DFT results

Hf3S5Te (R3, rhombohedral), two-dimensional structure, 1L
functional: PBE+D3(BJ)
remark: doubtful
VBM depth below vacuum: 5.77 eV

ZrTiSi4 (Amm2, orthorhombic), hafnium at the titanium position, site fraction 1/5
functional: PBEsol
D(E) averaged from about 0.4 eV below to about 0.4 eV above EF: 0.272 states/eV per atom